Calculated properties

SOGGA run on double perovskite UZnBa2O6, neutral Zn_Ba, 30-atom host supercell, chemical potentials taken from the elemental phases (remark: doubtful: it includes the strain energy of another functional's geometry) finished: defect formation enthalpy ΔHf = 4.91 eV
PET-OMat-S (machine-learned potential) run on Ni3Pt3Fe2 (space group Pmmm), neutral Pt_Fe, 32-atom host supercell, chemical potentials taken from the elemental phases finished: defect formation enthalpy ΔHf = 0.49 eV
r2SCAN run on Pd5La2P2 (space group P4/mmm), neutral P_i, 36-atom host supercell, chemical potentials taken from the elemental phases finished: defect formation enthalpy ΔHf = 0.20 eV
optPBE-vdW run on Al4Ga3P6As (space group R3m), neutral Al_Ga (next to 1 As and 3 P), 42-atom host supercell, chemical potentials taken from the elemental phases (remark: doubtful: it includes the strain energy of another functional's geometry) finished: defect formation enthalpy ΔHf = -0.56 eV
PBEsol run on Hf3ZrTi2N6 (space group P1), neutral N vacancy (next to 2 Hf, 2 Ti and 2 Zr), 36-atom cell, from the pure elements finished: defect formation enthalpy ΔHf = 3.22 eV
SCAN+rVV10 run on In2Ag2GeSe6 (space group Cc), neutral Va_Ge, 44-atom host supercell, chemical potentials taken from the elemental phases (remark: doubtful: it includes the strain energy of another functional's geometry) finished: defect formation enthalpy ΔHf = 2.53 eV
HSE06 run on Pt2GeSn (space group Pmmn), neutral Va_Pt, 32-atom host supercell, chemical potentials taken from the elemental phases (remark: doubtful: it includes the strain energy of another functional's geometry) finished: defect formation enthalpy ΔHf = 1.60 eV
r2SCAN run on PdCu2SiTe4 (space group I-42m), neutral Cu_Si, 32-atom host supercell, chemical potentials taken from the elemental phases finished: defect formation enthalpy ΔHf = 0.34 eV
HSE06 run on VHf6Sb2 (space group P31m), neutral C_i, 27-atom host supercell, chemical potentials taken from the elemental phases (remark: doubtful: it includes the strain energy of another functional's geometry) finished: defect formation enthalpy ΔHf = -0.99 eV
HSE06 run on Sc3Ni4Ge4 (space group Immm), neutral Ni-on-Ge antisite (9-fold site), 33-atom cell, from the pure elements (remark: doubtful: it includes the strain energy of another functional's geometry) finished: defect formation enthalpy ΔHf = 1.81 eV
r2SCAN run on AlGaMn (space group P42/mmc), neutral Va_Mn, 24-atom host supercell, chemical potentials taken from the elemental phases finished: defect formation enthalpy ΔHf = 1.50 eV
HSE06 run on In3RuBa (space group Pm-3m), neutral Va_In, 40-atom host supercell, chemical potentials taken from the elemental phases (remark: doubtful: it includes the strain energy of another functional's geometry) finished: defect formation enthalpy ΔHf = 2.28 eV
r2SCAN run on SrPdZnGa2 (space group I-4m2), neutral Pd vacancy, 25-atom cell, from the pure elements finished: defect formation enthalpy ΔHf = 1.52 eV
SevenNet-l3i5 (machine-learned potential) run on AlGa5As2Sb4 (space group Cm), neutral Va_Sb (site 4 of 4), 36-atom host supercell, chemical potentials taken from the elemental phases finished: defect formation enthalpy ΔHf = 2.10 eV
MACE-MPA-0 (machine-learned potential) run on Cu2Au5Mn (space group Pbam), neutral Va_Cu, 32-atom host supercell, chemical potentials taken from the elemental phases finished: defect formation enthalpy ΔHf = 0.49 eV
r2SCAN run on Zn5Pd (space group P-62m), neutral Va_Zn (next to 3 Pd and 9 Zn), 36-atom supercell, Pd-rich conditions finished: defect formation enthalpy ΔHf = 0.65 eV
optB88-vdW run on Zn2MgO3 (space group I-4m2), neutral Va_Mg, 30-atom host supercell, chemical potentials taken from the elemental phases (remark: doubtful: it includes the strain energy of another functional's geometry) finished: defect formation enthalpy ΔHf = 8.68 eV
r2SCAN run on kapellasite (H6Cu3ZnO6Cl2), neutral Zn_Cu, 36-atom host supercell, chemical potentials taken from the elemental phases finished: defect formation enthalpy ΔHf = -1.66 eV
WC run on GaIn7Sb8 (space group Pmm2), neutral Va_Sb (site 2 of 6), 32-atom host supercell, chemical potentials taken from the elemental phases (remark: doubtful: it includes the strain energy of another functional's geometry) finished: defect formation enthalpy ΔHf = 2.13 eV
PBEsol run on VWGeSi3 (space group Amm2), neutral Ge vacancy, 36-atom cell, from the pure elements finished: defect formation enthalpy ΔHf = 2.51 eV
PBEsol run on WCoPt (space group Imm2), neutral W-on-Pt antisite, 27-atom cell, from the pure elements finished: defect formation enthalpy ΔHf = 1.21 eV
PET-OMat-S (machine-learned potential) run on Al2Mg2Se3Te2 (space group P-3m1), neutral Va_Te, 63-atom host supercell, chemical potentials taken from the elemental phases (remark: doubtful: it includes the strain energy of another functional's geometry) finished: defect formation enthalpy ΔHf = 2.49 eV
PET-OMat-S (machine-learned potential) run on Cu4ScLa (space group P6/mmm), neutral H_i, 24-atom host supercell, chemical potentials taken from the elemental phases finished: defect formation enthalpy ΔHf = -0.38 eV
r²SCAN+rVV10+SOC run on In3CuAg8 (space group P3m1), neutral Va_Ag (site 6 of 8), 48-atom host supercell, chemical potentials taken from the elemental phases (remark: doubtful: it includes the strain energy of another functional's geometry) finished: defect formation enthalpy ΔHf = 0.73 eV
MS-PBEl run on MoCaSr2N4 (space group Pmn21), neutral Sr_i, 32-atom host supercell, chemical potentials taken from the elemental phases (remark: doubtful: it includes the strain energy of another functional's geometry) finished: defect formation enthalpy ΔHf = 2.72 eV
PBEsol run on ScZrCu10 (space group Pmmm), neutral Cu vacancy (site 4 of 5), 24-atom cell, from the pure elements finished: defect formation enthalpy ΔHf = 1.30 eV
HSE06 run on AuPd6Ba2B (space group R-3m), neutral Pd_Au, 40-atom host supercell, chemical potentials taken from the elemental phases (remark: doubtful: it includes the strain energy of another functional's geometry) finished: defect formation enthalpy ΔHf = 0.44 eV
r²SCAN+D3(BJ) run on Hg5CdS6 (space group P1), neutral Va_Hg (site 3 of 3), 24-atom host supercell, chemical potentials taken from the elemental phases finished: defect formation enthalpy ΔHf = 2.74 eV
PBEsol run on CaZr2Zn6 (space group P6/mmm), neutral Zr vacancy, 27-atom cell, from the pure elements (remark: doubtful: the cell's symmetry or starting geometry may have kept it from a lower structure) finished: defect formation enthalpy ΔHf = 2.94 eV
HSE06 run on CaSb2S4 (space group P1), neutral Ca_Sb (site 2 of 4), 28-atom host supercell, chemical potentials taken from the elemental phases (remark: doubtful: it includes the strain energy of another functional's geometry) finished: defect formation enthalpy ΔHf = -3.23 eV
PET-OMAD-S (machine-learned potential) run on YLaSbTe (space group R3m), neutral Va_Sb, 28-atom host supercell, chemical potentials taken from the elemental phases finished: defect formation enthalpy ΔHf = 2.89 eV
LDA run on Al2Ga6P3As5 (space group Pm), neutral Va_As (site 1 of 5), 32-atom host supercell, chemical potentials taken from the elemental phases (remark: doubtful: it includes the strain energy of another functional's geometry) finished: defect formation enthalpy ΔHf = 3.30 eV